In₃Ga₂Al₂P₇ [R3m, #160] (+2.4% biaxial strain in the (10-10) plane, other dimensions held) was studied in DFT (LDA), where its mean distance to the nearest neighbour equals 2.416 Å, its shortest distance from Al to its first shell of neighbours equals 2.384 Å and its longest distance from Al to its first shell of neighbours equals 2.442 Å.

Within DFT-PBE, Gd₂CuO₄ (gadolinium cuprate) [I4/mmm, #139] (-1.5% uniaxial strain along [001], other dimensions held) is found to have a mean distance to the nearest neighbour of 2.142 Å, a shortest distance from Cu to its first shell of neighbours of 1.956 Å and a longest distance from Cu to its first shell of neighbours of 1.956 Å.

ordered W₀.₅Mo₀.₅O₃ [Fm3̄m, #225] (+2.4% biaxial strain in the (001) plane, other dimensions held) was studied in DFT-r2SCAN, where its mean distance to the nearest neighbour equals 1.899 Å, its shortest distance from Mo to its first shell of neighbours equals 1.857 Å and its longest distance from Mo to its first shell of neighbours equals 1.967 Å.

Within DFT-r2SCAN, a 2D sheet of WSeTe (-1.2% biaxial strain in its plane) is found to have a mean distance to the nearest neighbour of 2.589 Å, a height between the outermost atoms of 3.781 Å, a shortest distance from W to its first shell of neighbours of 2.524 Å and a longest distance from W to its first shell of neighbours of 2.719 Å.